First-principles data

According to DFT-r2SCAN, BiCuPdS3 [P2_12_12_1] has a ΔH_f of -0.44 eV atom⁻¹.

At the r²SCAN+U level, BaCuO2 [P4/mmm] shows a largest local moment of 0.52 Bohr magnetons, a volume magnetization μ_0M of 0.00 T and a magnetic energy difference ΔE = E_other − E_FM (lowest-energy other order) of -105 meV per magnetic atom.

At the r²SCAN+rVV10 level, the (110) face of SrMgIn2 [Cmcm] shows an E_surf of 0.70 J/m^2.

According to r²SCAN+rVV10, Pr10Sb3Te3 [P-62m] has a volumetric mass density of 7.23 g/cc, an energy above the convex hull of competing phases of -5 meV per atom and a N(E_F) of 0.56 per eV per atom.

At the DFT-r2SCAN level, Pr3Ni4Si4 [Immm] (remark: 4f moments left out) shows a magnetization M of 0.00 μB/atom.

According to DFT-r2SCAN, KCu3As2 [C2/m] has a r2SCAN square-wire resistivity ρ (w = 8 nm, T = 300 K, any SOC correction included) of 23.2 μΩ·cm, an electron transport relaxation time τ_tr at 300 K (Drude model, r2SCAN, incl. any SOC correction) of 9.8 fs, an electron-phonon resistivity at 77 K in the Ziman approximation of 7.56 μΩ·cm, a r²SCAN intraband plasma frequency with spin-orbit coupling correction, if any of 3.67 eV, a r2SCAN phonon-limited temperature coefficient of resistivity α at 300 K with any correction for spin-orbit coupling of 0.347 % per K and a resistivity along the most resistive direction divided by that along the least resistive (r²SCAN, any spin-orbit correction included) of 13.30.

According to DFT-r2SCAN, WBe2 [Fd-3m] has a ΔH_f of -0.32 eV atom⁻¹.

At the r²SCAN with the coupling to phonons level, PrAgAs2 [Pnma] shows a Sommerfeld constant γ from r2SCAN of 1.31 mJ/(mol K²).

According to HSEsol, Mg2Si2As3P [C2] has a calculated band gap of 1.71 eV.

At the DFT-r2SCAN level, Tm4Ir7Ge6 [Im-3m] shows a V/N of 16.7 Å3/atom.

According to r²SCAN+DMFT at 600 K with no U on the anions, paramagnetic, from the conductivity under 0.5 eV, LiTi3N4 [Cmmm] has a DMFT plasma frequency from the optical conductivity below 0.5 eV of 4.31 eV.

At the Boltzmann equation in r²SCAN+U level, ZnNi2O4 [I41/a] shows a r2SCAN+U average phonon linewidth-to-frequency ratio at 300 K of 1.0 %.

At the Boltzmann equation in the hybrid HSE06 level, LiSnP [R-3m] shows a wave-like tunneling fraction of κ_L at 300 K from the Boltzmann transport equation with HSE06 of 3.82 % and an average phonon linewidth-to-frequency ratio at 300 K from the Boltzmann transport equation with HSE06 of 2.71 %.

At the DFT-HSE06 level, B20 CoSi [P213] shows a calculated band gap of 0.00 eV.

According to DFT-HSE06, Ag2CdSiSe2S2 [C2] has a calculated smallest direct gap of 1.90 eV.

According to Kwant, on bands from HSE06 with spin-orbit coupling, orthorhombic SiP2 [Pbam] has a peak tunnelling current density under forward bias of -1.99 log₁₀ of A/cm², a zero-bias specific tunnel resistance of -0.3 log₁₀ of Ω cm² and a tunneling current density at 0.3 V reverse bias of 2.4 log₁₀ of A/cm².

According to r²SCAN+rVV10, sulvanite-type Cu3TaSe4 [P-43m] has a modulus of elasticity in shear of 26 GPa and an elastic modulus of 64 GPa.

According to r²SCAN, with independent particles, ScHf2N3 [P-3m1] has a film k at 193 nm of 1.35, a film n at 193 nm of 2.44 and a thickness giving an optical density (OD) of 3 at a wavelength of 193 nm of 77 nm.

According to HSE06+D3, HgGa2Se3 [C2/m] (temperature: 300, grain: 20) has a c-axis κ_l at T = 300 K obtained by solving the BTE at the HSE06 level of 1.50 W/(m K).

At the DFT-r2SCAN level, LaAgOTe [P4/nmm] shows a phonon thermal conductivity κ_ph in the direction where it is highest, from the Boltzmann equation with r2SCAN at 300 K of 1.73 W/(m K).

At the DFT-r2SCAN level, the (100) surface of Ni2Zn3Ge [Fd-3m] (no spin) shows an E_surf of 1.23 J/m^2.

According to DFT-r2SCAN, CaGeO3 [P-1] has a volumetric mass density of 3.96 g/cc, an energy above the convex hull of competing phases of 21 meV per atom and a cohesion energy of 5.41 eV atom⁻¹. Experiment gives CaGeO3 (P-1) a density of 3.75 g/cm³ (wollastonite type).

According to DFT-r2SCAN, CaLaMgTaO6 [P21] has a volumetric mass density of 6.46 g/cc, an energy above the convex hull of competing phases of -27 meV per atom and a cohesion energy of 6.68 eV atom⁻¹.

At the strained cells' levels (r²SCAN, without spin-orbit coupling) level, La2PdSe3 [Pnma] shows an electron DP constant of 1.6 eV.

At the r²SCAN+rVV10 level, CrSe2 [P-3m1] shows a magnetization M of 0.77 μB/atom.

At the DFT-r2SCAN level, Ba2In7Ge [P4mm] shows a ΔH_f of -0.48 eV atom⁻¹.

According to HSEsol, La2SeS2 [P-3m1] has a magnetization M of 0.00 μB/atom.

At the r²SCANh level, Ra2Ta2O7 [Cmcm] shows a magnetization M of 0.00 μB/atom.

According to r²SCAN+DMFT at 600 K with no U on the anions, paramagnetic, from the conductivity under 0.5 eV, AlTi7N8 [Fm-3m] has a DMFT plasma frequency from the optical conductivity below 0.5 eV of 6.19 eV.

At the G0W0@r²SCAN level, KAlSb4 [Pnma] (start: r²SCAN) shows a min. E_g^dir (G0W0, r2SCAN start) of 0.88 eV and an energy difference between the lowest direct and fundamental quasiparticle gaps (G₀W₀, r²SCAN starting point) of 0.00 eV.

According to DFT-r2SCAN, CaCuIn2 [Cmcm] has a magnetization M of 0.00 μB/atom.

At the DFT-r2SCAN level, PaPt3 [P6_3/mmc] shows a V/N of 18.0 Å3/atom.